Computed values

Hf₄ZnSnC₂ (hafnium zinc tin carbide) (#187) | DFT-r2SCAN | electric field gradient Vzz at Zn -12.6 ×10²¹ V/m² | zinc electric field gradient (EFG) asymmetry parameter 0.00 | modulus of the zinc nuclear quadrupole coupling e²Qq/h 37.1 MHz | Zn NQR frequency ν_NQR (highest line) 11.1 MHz | electric field gradient Vzz at Sn -29.7 ×10²¹ V/m² | tin electric field gradient (EFG) asymmetry parameter 0.00
LaC (C2/m) | DFT-r2SCAN | electric field gradient Vzz at La 7.43 ×10²¹ V/m² | lanthanum electric field gradient (EFG) asymmetry parameter 0.38 | modulus of the lanthanum nuclear quadrupole coupling e²Qq/h 37.0 MHz | La NQR frequency ν_NQR (highest line) 7.81 MHz | electric field gradient Vzz at C -2.95 ×10²¹ V/m² | carbon electric field gradient (EFG) asymmetry parameter 0.02
intermetallic CaPdIn₃ (#62) | DFT-r2SCAN | electric field gradient Vzz at Ca 1.68 ×10²¹ V/m² | calcium electric field gradient (EFG) asymmetry parameter 0.45 | modulus of the calcium nuclear quadrupole coupling e²Qq/h 1.66 MHz | Ca NQR frequency ν_NQR (highest line) 0.349 MHz | electric field gradient Vzz at Pd 0.87 ×10²¹ V/m² | palladium electric field gradient (EFG) asymmetry parameter 0.28
RbTl(SeH)₂ (#87) | r²SCAN+rVV10 | electric field gradient Vzz at H 1.50 ×10²¹ V/m² | hydrogen electric field gradient (EFG) asymmetry parameter 0.01 | modulus of the hydrogen nuclear quadrupole coupling e²Qq/h 0.103 MHz | H NQR frequency ν_NQR (highest line) 0.078 MHz | electric field gradient Vzz at Se 36.4 ×10²¹ V/m² | selenium electric field gradient (EFG) asymmetry parameter 0.03
intermetallic NdAuSn (#194) | DFT-r2SCAN | electric field gradient Vzz at Sn -5.06 ×10²¹ V/m² | tin electric field gradient (EFG) asymmetry parameter 0.00
Na₄HgBr₄ (sodium mercury bromide) (#87) | r²SCAN+rVV10 | electric field gradient Vzz at Na 0.58 ×10²¹ V/m² | sodium electric field gradient (EFG) asymmetry parameter 0.11 | modulus of the sodium nuclear quadrupole coupling e²Qq/h 1.46 MHz | Na NQR frequency ν_NQR (highest line) 0.729 MHz | electric field gradient Vzz at Br -1.12 ×10²¹ V/m² | bromine electric field gradient (EFG) asymmetry parameter 0.40
LaNiAsN (#129) | DFT-r2SCAN | electric field gradient Vzz at N 3.99 ×10²¹ V/m² | nitrogen electric field gradient (EFG) asymmetry parameter 0.00 | modulus of the nitrogen nuclear quadrupole coupling e²Qq/h 1.97 MHz | N NQR frequency ν_NQR (highest line) 1.48 MHz
Na₃TlAs₂ (sodium thallium arsenide) (#72) | r²SCAN+rVV10 | electric field gradient Vzz at Tl -83.7 ×10²¹ V/m² | thallium electric field gradient (EFG) asymmetry parameter 0.02 | electric field gradient Vzz at As 25.6 ×10²¹ V/m² | arsenic electric field gradient (EFG) asymmetry parameter 0.00 | modulus of the arsenic nuclear quadrupole coupling e²Qq/h 193 MHz | As NQR frequency ν_NQR (highest line) 96.3 MHz
Rb₃(AsF₆)F (#127) | DFT-r2SCAN | electric field gradient Vzz at As 0.91 ×10²¹ V/m² | arsenic electric field gradient (EFG) asymmetry parameter 0.36 | modulus of the arsenic nuclear quadrupole coupling e²Qq/h 6.81 MHz | As NQR frequency ν_NQR (highest line) 3.47 MHz
C₄H₁₀N₂O (#14) | r²SCAN+rVV10 | electric field gradient Vzz at O -12.0 ×10²¹ V/m² | oxygen electric field gradient (EFG) asymmetry parameter 0.98 | modulus of the oxygen nuclear quadrupole coupling e²Qq/h 7.44 MHz | O NQR frequency ν_NQR (highest line) 1.98 MHz
SrBi₂ZrO₆ (strontium bismuth zirconium oxide) (#146) | DFT-r2SCAN | electric field gradient Vzz at Sr 7.33 ×10²¹ V/m² | strontium electric field gradient (EFG) asymmetry parameter 0.00 | modulus of the strontium nuclear quadrupole coupling e²Qq/h 54.0 MHz | Sr NQR frequency ν_NQR (highest line) 9.00 MHz | electric field gradient Vzz at Zr 6.81 ×10²¹ V/m² | zirconium electric field gradient (EFG) asymmetry parameter 0.00
MgPd₄Te (magnesium palladium telluride) (#38) | DFT-r2SCAN | electric field gradient Vzz at Mg -0.63 ×10²¹ V/m² | magnesium electric field gradient (EFG) asymmetry parameter 0.35 | modulus of the magnesium nuclear quadrupole coupling e²Qq/h 3.05 MHz | Mg NQR frequency ν_NQR (highest line) 0.894 MHz | electric field gradient Vzz at Te 7.78 ×10²¹ V/m² | tellurium electric field gradient (EFG) asymmetry parameter 0.24